Calculated properties

At the r²SCAN+rVV10 with HSE06 band edges level, a film of rhombohedral GeTe(112̄0) on cubic Lu₂O₃(110) shows a barrier height for holes going from GeTe to Lu₂O₃ of 3.24 eV and a barrier height for electrons going from Lu₂O₃ to GeTe of -1.77 eV. According to r²SCAN+rVV10 with HSE06 band edges, a film of zircon-type YVO₄(100) on tetragonal TlInTe₂(110) has a barrier height for holes going from YVO₄ to TlInTe₂ of -3.98 eV and a barrier height for electrons going from TlInTe₂ to YVO₄ of -0.442 eV. At the r²SCAN+rVV10 with HSE06 band edges level, a film of orthorhombic PdSe₂(001) on monoclinic SrAl₄O₇(100) shows a barrier height for holes going from PdSe₂ to SrAl₄O₇ of 1.40 eV. According to r²SCAN+rVV10 with HSE06 band edges, a film of orthorhombic Sr₃Sn₂O₇(100) on tetragonal BaSrTi₂O₆(110) [perovskite (100)] has a barrier height for holes going from Sr₃Sn₂O₇ to BaSrTi₂O₆ of -0.470 eV and a barrier height for electrons going from BaSrTi₂O₆ to Sr₃Sn₂O₇ of 0.355 eV. According to r²SCAN+rVV10 with HSE06 band edges, a film of tetragonal Cs₂HgO₂(001) on tetragonal BaTiO₃(100) has a barrier height for holes going from Cs₂HgO₂ to BaTiO₃ of 1.20 eV and a barrier height for electrons going from BaTiO₃ to Cs₂HgO₂ of 1.32 eV. According to r²SCAN+rVV10 with HSE06 band edges, a film of monoclinic Lu₂WO₆(100) on TiO₂(112) [I4₁/amd] has a barrier height for holes going from Lu₂WO₆ to TiO₂ of -0.220 eV and a barrier height for electrons going from TiO₂ to Lu₂WO₆ of 0.930 eV. According to r²SCAN+rVV10 with HSE06 band edges, a film of cubic C(111) on hexagonal Si₃N₄(0001) has a barrier height for holes going from C to Si₃N₄ of 1.43 eV and a barrier height for electrons going from Si₃N₄ to C of 0.943 eV. Measurements on the interface of C with Si3N4 find a valence band offset of 2.7 eV (C's edge is the higher, film, C is epitaxial graphene on 6H-SiC, XPS). According to r²SCAN+rVV10 with HSE06 band edges, a film of cubic SrO(100) on orthorhombic antiperovskite Sr₃SiO(010) has a barrier height for holes going from SrO to Sr₃SiO of -3.16 eV and a barrier height for electrons going from Sr₃SiO to SrO of 0.934 eV. At the r²SCAN+rVV10 with HSE06 band edges level, a film of perovskite YScO₃(100) on monoclinic ZrSe₃(001) shows a barrier height for holes going from YScO₃ to ZrSe₃ of -1.27 eV and a barrier height for electrons going from ZrSe₃ to YScO₃ of 4.09 eV. According to r²SCAN+rVV10 with HSE06 band edges, P21/m Zn3Mo2O9(001) on P2/c LuTaO4(010) has a barrier height for holes going from Zn₃Mo₂O₉ to LuTaO₄ of 0.794 eV and a barrier height for electrons going from LuTaO₄ to Zn₃Mo₂O₉ of -0.509 eV. According to r²SCAN+rVV10 with HSE06 band edges, a film of cubic CaO(100) on zinc-blende BeTe(110) has a barrier height for holes going from CaO to BeTe of -1.78 eV and a barrier height for electrons going from BeTe to CaO of 1.15 eV. According to r²SCAN+rVV10 with HSE06 band edges, Ia-3 Sc2O3(110) on Pmc21 ScAlN2(110) [wurtzite (10-10)] has a barrier height for holes going from Sc₂O₃ to ScAlN₂ of -1.54 eV and a barrier height for electrons going from ScAlN₂ to Sc₂O₃ of -0.0661 eV. At the r²SCAN+rVV10 with HSE06 band edges level, P63/mmc K3P(0001) on P63/mmc WSe2(0001) shows a barrier height for holes going from K₃P to WSe₂ of 0.759 eV and a barrier height for electrons going from WSe₂ to K₃P of 0.217 eV. At the r²SCAN+rVV10 with HSE06 band edges level, a film of tetragonal Ba₄Sb₂O(001) on cubic BeS(100) shows a barrier height for holes going from Ba₄Sb₂O to BeS of 3.30 eV and a barrier height for electrons going from BeS to Ba₄Sb₂O of 0.177 eV. According to r²SCAN+rVV10 with HSE06 band edges, P63/mmc MoS2(0001) on P63/mmc WSe2(0001), fit 2 has a barrier height for holes going from MoS₂ to WSe₂ of -0.629 eV and a barrier height for electrons going from WSe₂ to MoS₂ of -0.598 eV. When the interface of WSe2 with MoS2 is measured, the valence band offset is 0.83 eV (WSe2's edge is the higher, monolayer heterobilayer with finite twist angle, at K, micro-XPS with STM/STS) and the conduction band offset is 0.76 eV (WSe2's edge is the higher, monolayer heterobilayer with finite twist angle, at K, micro-XPS with STM/STS). At the r²SCAN+rVV10 with HSE06 band edges level, a film of cubic Tl₂PtCl₆(110) on cubic GaAs(110) shows a barrier height for holes going from Tl₂PtCl₆ to GaAs of -1.72 eV and a barrier height for electrons going from GaAs to Tl₂PtCl₆ of -0.467 eV.